Calculated properties

- ScZr4TiGe4 in P4/m, no. 83: r²SCAN bulk modulus B_0 127 GPa
- CsGeSbI6 in P312, no. 149: HSE06 bulk modulus B_0 9 GPa
- Ta2Ru7Co in P3m1, no. 156: PET-OMat-S (machine-learned potential) bulk modulus B_0 246 GPa
- VPd5Te in P4/mmm: MACE-MPA-0 (machine-learned potential) bulk modulus B_0 109 GPa